| Compound | Space group | Method | me* (DOS) [m₀] | Effective density of states at the conduction band edge at 300 K [cm⁻³] | Energy difference between the first and second conduction bands [eV] | Hole effective mass [m₀] | Hole DOS effective mass [m₀] | Effective valence band density of states (300 K) [cm⁻³] |
|---|---|---|---|---|---|---|---|---|
| C5H9NO3S | P-1 | r2SCAN+rVV10 | 5.8 | 3.5e+20 | 0.00 | 11 | 7.5 | 5.2e+20 |
| GeRhTa | F-43m | r²SCAN | 0.67 | 1.4e+19 | 0.40 | 0.95 | 5.5 | 3.3e+20 |
| AlGeSe | R-3m | r2SCAN+rVV10 | 1.7 | 5.8e+19 | 0.21 | 0.41 | 1.6 | 5.1e+19 |
| AgRhS4Sn | Imma | r²SCAN | 0.39 | 6.2e+18 | 0.29 | 0.95 | 2.1 | 7.5e+19 |